First-principles data

monolayer SnSe in the SnS structure, at -2% strain along the zigzag axis with the other axis held, in a form with the polar displacement turned along the zigzag axis, on the polar form's lattice | r2SCAN+rVV10 (remark: not checked against measurements) | relative energy E_rel with the polar configuration as reference 72.17 meV per 4-atom cell
CNH* dissociation into NH* and C* on the Al/Ni-terminated NiAl(110) surface | harmonic transition-state theory on RPBE//rev-vdW-DF2 | lg(k_fwd/s⁻¹) at 200 °C 1.9 | lg(k_fwd/s⁻¹) at 300 °C 3.9 | lg(k_fwd/s⁻¹) at 400 °C 5.2 | log10 of the reverse reaction rate per site in s⁻¹ at unit coverages and 300 °C 1.2
interstitial molecular O2 in amorphous gallium zinc oxide (Ga:Zn = 1:1), site: beside a void, species at charge 0: triplet O2, metal bonds: Zn at 2.46 Å for one O, none for the other O | HISS (remark: a learned potential made the glass; not checked against measurements, and a related check on crystals missed; one site in one model) | U_eff -0.15 eV
silicon oxycarbide (amorphous, 9 at% C, 0 at% H, model formula Si42C10O64), reaction Si-O + HCl → Si-Cl + H-O of one molecule with one Si-O bond, for one representative 1.67 Å Si–O bond, attacked Si coordinated by 3 O and 1 C, leaving O by 2 Si, Si–O–Si angle 131° | r2SCAN on r2SCAN+rVV10 geometries (remark: the same calculation in r2SCAN+rVV10 missed its lab check on reaction energies; the glass is a bond-switching model) | overall reaction energy from the free gas molecule and guest-free glass to the product (negative if downhill) 0.71 eV
a single Co adatom on Cu(100) with Sn in a quarter of its top layer | PBEsol (remark: the same calculation in r2SCAN+rVV10 missed its lab check on metal adatoms; the adatom is metastable, as it's lower once it enters or rearranges the surface; the added element's arrangement is assumed) | atomic adsorption energy with respect to the isolated atom (negative means binding) -3.490 eV
dissociation of SiH2ClI into SiH2I and Cl in the gas phase | B2GP-PLYP-D3(BJ)//ωB97X-D3(BJ) (remark: not checked against measurements) | BDE(0 K) 4.51 eV
non-crystalline Ga2O3, O atom (bonded to 2 Ga at 1.76 to 1.80 Å), quenched structure 3, no defects | r2SCAN with semicore states (remark: such values missed their lab check; a learned potential made the glass) | ¹⁷O C_Q -5.69 MHz
gaseous HfH3, name: hafnium trihydride | ωB97M-V//ωB97X-D3(BJ) (remark: not checked against measurements) | vertical IP 7.70 eV | adiabatic ionisation potential (AIP) 7.31 eV